Ba2InO4 (space group I4/mmm, no. 139), (001)-oriented surface, 6.6 Å film by DFT (r2SCAN) => E_vac − E_F 4.1 eV
Fe5Co3 (space group P4/mmm, no. 123), neutral cobalt vacancy (site 1 of 2), 32-atom cell by BEEF-vdW => N(E) within ~0.4 eV of E_F 0.586 states/eV per atom, spin polarization ratio near the Fermi energy -44.39 %, net spin magnetization integrated over the cell 71.76 Bohr magnetons, maximum local spin moment 2.771 Bohr magnetons
La4Au6CuAgAl8 (space group I-42m, no. 121) by hybrid DFT (HSE06) => N(E) within ~0.4 eV of E_F 0.416 states/eV per atom, excess enthalpy over a mechanical mixture of P-4m2 La2Au3AgAl4 and P-4m2 La2Au3CuAl4 -2.737 meV atom⁻¹
SnSi3C2Ge2 (space group P3m1), neutral Ge-on-Si antisite (site 1 of 6), 48-atom cell, from the pure elements by DFT (r2SCAN) => E_form 0.5 eV
Mg4Cu5Zn (space group P4/mmm), (110) surface, 8.7 Å film by vdW-DF2 (remark: doubtful: it includes the strain energy of another functional's geometry) => E_surf 0.9 J m⁻²
Ga8Sn (space group I4/mmm, no. 139), (110)-oriented surface, 6.1 Å film by DFT (r2SCAN) (remark: doubtful) => N(E) within ~0.2 eV of E_F 0.374 states/eV per atom
Zr4NiZn3 (space group P4/mmm), Hg substituting for Zn (site 2 of 2), 1 in 12 by MACE-MPA-0 (machine-learned potential) => substitution energy E_sub 0.5 eV
Ta2AgCuAl2 (space group Pm, no. 6), substitutional tungsten impurity at the tantalum site (next to 2 Ag, 7 Al, 3 Cu and 4 Ta), 1 in 12 by r2SCAN+D3(BJ)-ATM => substitution energy E_sub 0.6 eV
rhombohedral barium bismuth oxide (space group R-3, no. 148) by DFT (PBEsol) => N(E) within ~0.4 eV of E_F 0.072 states/eV per atom
MnFe2 (space group Fmmm, no. 69), (001)-oriented surface, 11.9 Å film by DFT (r2SCAN) => E_vac − E_F 5.0 eV
NaSeAsS (space group Cc), Rb substituting for Na, 1 in 8 by DFT (r2SCAN) => lattice constant a 13.16 Å, cell length b 5.891 Å, lattice parameter c 5.828 Å, average distance from the impurity site to the 6 nearest atoms 3.246 Å, ΔV/V (per-atom volumes) 4.987 %
SnSe3 (space group P2_1/m, no. 11), (100)-oriented surface, 5.6 Å film by rev-vdW-DF2 => electron affinity χ 4.4 eV
CaBi2F8 (space group I4/mmm) by SevenNet-0 (machine-learned potential) => formation enthalpy -2.8 eV atom⁻¹
ordered Cd0.5Zn0.5S0.625Te0.375 (space group P3m1, no. 156), neutral tellurium vacancy (next to 4 Zn), 48-atom cell, from the pure elements by r2SCAN+D3(BJ) (remark: doubtful: it includes the strain energy of another functional's geometry) => E_form 3.7 eV
Ti3MoIr2 (space group Cmmm), (100) surface, 10.9 Å film by DFT (r2SCAN) => E_surf 2.6 J m⁻²
sudovikovite (platinum(IV) selenide), neutral nitrogen in an interstitial position, 27-atom cell, Se-rich by rVV10 => E_form 2.9 eV